formula & symmetry & case & functional & remark & result \\
\hline
calcium disilicide & R$\bar{3}$m & single Si self-diffusion hop by the vacancy mechanism, 2.38 Å jump with fractional vector -0.33, 0.33, 0.03, from the 6c Si site whose nearest neighbor is Si at 2.38 Å to an equivalent one & r2SCAN & not checked against measurements & energy barrier E$_b$ 0.38 eV \\
Al3Ir & P63/mmc & jump of one host Al atom into a neighboring Al vacancy, 2.76 Å jump with fractional vector 0.33, 0.67, -0.16, from the 4f Al site to an equivalent one & RPBE & not checked against measurements; the lattice has imaginary phonons in one or more functionals & energy barrier E$_b$ 0.00 eV \\
elemental ruthenium & P6$_3$/mmc & exchange of a solute Zn atom with a neighboring Ru vacancy, 2.64 Å jump with fractional vector 0.33, 0.67, 0.5 & PBEsol & not checked against measurements & energy barrier E$_b$ 0.94 eV \\
Ta & Im-3m & jump of one solute Al atom into a neighboring Ta vacancy, 2.86 Å jump with fractional vector 0.5, 0.5, 0.5 & RPBE & not checked against measurements & energy barrier E$_b$ 0.59 eV \\
W & Im-3m & jump of one solute Hf atom into a neighboring W vacancy, 2.74 Å jump with fractional vector 0.5, 0.5, 0.5 & PBEsol & not checked against measurements & energy barrier E$_b$ 1.21 eV \\
Al$_3$Ni$_2$ & P$\bar{3}$m1 & single Ni self-diffusion hop by the vacancy mechanism, 4.15 Å jump with fractional vector 0.33, 0.67, 0.71 & r2SCAN & not checked against measurements; the jump passes through an intermediate minimum & energy barrier E$_b$ 2.61 eV \\
metallic silver & Fm$\bar{3}$m & exchange of a solute Cu atom with a neighboring Ag vacancy, 2.9 Å jump with fractional vector 0, 0.5, 0.5 & r2SCAN & not checked against measurements & energy barrier E$_b$ 0.56 eV \\
gold & Fm$\bar{3}$m & exchange of a solute V atom with a neighboring Au vacancy, 2.92 Å jump with fractional vector 0, 0.5, 0.5 & r2SCAN & not checked against measurements; sensitive to the k-points; not relaxed in its magnetic state & energy barrier E$_b$ 0.72 eV \\
Al3Ni & Pnma & jump of one host Ni atom into a neighboring Ni vacancy, 3.77 Å jump with fractional vector 0.5, 0, -0.39 & r2SCAN & not checked against measurements; the jump passes through an intermediate minimum & energy barrier E$_b$ 3.05 eV \\
elemental rhodium & Fm$\bar{3}$m & exchange of a solute Ta atom with a neighboring Rh vacancy, 2.69 Å jump with fractional vector 0, 0.5, 0.5 & r2SCAN & not checked against measurements & energy barrier E$_b$ 1.73 eV \\
Al$_3$Cu$_2$ & P$\bar{3}$m1 & single Cu self-diffusion hop by the vacancy mechanism, 2.85 Å jump with fractional vector 0.33, 0.67, 0.32 & PBEsol & not checked against measurements; another atom leaves its site on the way; the jump passes through an intermediate minimum & energy barrier E$_b$ 2.13 eV \\
Al3Nb & I4/mmm & jump of one host Al atom into a neighboring Al vacancy, 2.71 Å jump with fractional vector -0.5, 0.5, 0, from the 4d Al site to an equivalent one, D022 structure & PBEsol & not checked against measurements & energy barrier E$_b$ 0.49 eV \\
molybdenum & Im$\bar{3}$m & exchange of a solute Pt atom with a neighboring Mo vacancy, 2.73 Å jump with fractional vector 0.5, 0.5, 0.5 & PBEsol & not checked against measurements & energy barrier E$_b$ 0.85 eV \\
aluminium & Fm$\bar{3}$m & exchange of a solute Fe atom with a neighboring Al vacancy, 2.83 Å jump with fractional vector 0, 0.5, 0.5 & r2SCAN & not checked against measurements & energy barrier E$_b$ 1.15 eV \\
Al$_3$Os$_2$ & I4/mmm & single Al self-diffusion hop by the vacancy mechanism, 2.78 Å jump with fractional vector 0, 0, 0.2, from the 2a Al site to the 4e Al site & PBEsol & not checked against measurements & energy barrier E$_b$ 2.12 eV; migration energy of the reverse jump, E$_m$,rev 0.70 eV \\
AlRe$_2$ & I4/mmm & single Re self-diffusion hop by the vacancy mechanism, 2.62 Å jump with fractional vector -0.5, 0.5, -0.16 & r2SCAN & not checked against measurements; not relaxed in its magnetic state & energy barrier E$_b$ 2.21 eV \\
triniobium aluminide & Pm$\bar{3}$n & single Nb self-diffusion hop by the vacancy mechanism, 3.18 Å jump with fractional vector -0.25, 0.5, -0.25 & RPBE & not checked against measurements; the lattice has imaginary phonons in one or more functionals & energy barrier E$_b$ 1.26 eV \\
yttrium monosilicide & Cmcm & single Si self-diffusion hop by the vacancy mechanism, 3.84 Å jump with fractional vector 0, 0, -1 & r2SCAN & not checked against measurements; not relaxed in its magnetic state & energy barrier E$_b$ 3.21 eV \\
columbium & Im$\bar{3}$m & exchange of a solute Ru atom with a neighboring Nb vacancy, 2.86 Å jump with fractional vector 0.5, 0.5, 0.5 & RPBE & not checked against measurements & energy barrier E$_b$ 1.19 eV \\
Al$_5$W & P6$_3$22 & single Al self-diffusion hop by the vacancy mechanism, 2.74 Å jump with fractional vector 0, -0.33, 0.25, from the 2d Al site to the 6g Al site & RPBE & not checked against measurements & energy barrier E$_b$ 0.95 eV; migration energy of the reverse jump, E$_m$,rev 0.57 eV \\
OsSi & Pm-3m & jump of one host Si atom into a neighboring Si vacancy, 2.94 Å jump with fractional vector 1, 0, 0 & RPBE & not checked against measurements & energy barrier E$_b$ 1.87 eV \\
dinickel silicide & Pnma & single Si self-diffusion hop by the vacancy mechanism, 3.11 Å jump with fractional vector -0.5, 0, 0.27 & r2SCAN & not checked against measurements; may depend on the cell's size & energy barrier E$_b$ 2.16 eV \\
dizirconium silicide & I4/mcm & single Zr self-diffusion hop by the vacancy mechanism, 2.96 Å jump with fractional vector -0.32, -0.32, 0 & PBEsol & not checked against measurements; not relaxed in its magnetic state & energy barrier E$_b$ 0.72 eV \\
tantalum trialuminide & I4/mmm & single Al self-diffusion hop by the vacancy mechanism, 2.86 Å jump with fractional vector 0, -0.5, 0.25, from the 2b Al site to the 4d Al site, D022 structure & r2SCAN & not checked against measurements & energy barrier E$_b$ 0.85 eV; migration energy of the reverse jump, E$_m$,rev 1.38 eV \\
AlSc & Pm$\bar{3}$m & single Al self-diffusion hop by the vacancy mechanism, 3.37 Å jump with fractional vector 1, 0, 0 & PBEsol & not checked against measurements; may depend on the cell's size; the crystal distorts easily, so it may depend on the cell & energy barrier E$_b$ 2.57 eV \\
AlCu$_3$ & Pmmn & single Al self-diffusion hop by the vacancy mechanism, 3.63 Å jump with fractional vector -0.5, -0.5, -0.33, with the a axis shorter than b & r2SCAN & not checked against measurements & energy barrier E$_b$ 3.15 eV \\
Al$_2$Y & Fd$\bar{3}$m & single Y self-diffusion hop by the vacancy mechanism, 3.4 Å jump with fractional vector -0.25, 0.25, 0.25 & RPBE & not checked against measurements & energy barrier E$_b$ 0.58 eV \\
Pt2Al3 & P-3m1 & jump of one host Al atom into a neighboring Al vacancy, 2.87 Å jump with fractional vector 0.33, 0.67, -0.29, from the 2d Al site to an equivalent one & RPBE & not checked against measurements & energy barrier E$_b$ 0.71 eV \\
vanadium disilicide & P6$_2$22 & single Si self-diffusion hop by the vacancy mechanism, 2.65 Å jump with fractional vector 0.33, -0.35, 0 & RPBE & not checked against measurements & energy barrier E$_b$ 0.54 eV \\
ZrSi & Cmcm & jump of one host Zr atom into a neighboring Zr vacancy, 3.44 Å jump with fractional vector 0, 0.29, -0.5 & r2SCAN & not checked against measurements & energy barrier E$_b$ 4.78 eV \\
Ir & Fm-3m & jump of one solute Fe atom into a neighboring Ir vacancy, 2.72 Å jump with fractional vector 0, 0.5, 0.5 & RPBE & not checked against measurements & energy barrier E$_b$ 1.25 eV \\
pentatitanium trisilicide & P6$_3$/mcm & single Ti self-diffusion hop by the vacancy mechanism, 2.56 Å jump with fractional vector 0, 0, 0.5, from the 4d Ti site to an equivalent one & r2SCAN & not checked against measurements; not relaxed in its magnetic state & energy barrier E$_b$ 1.70 eV \\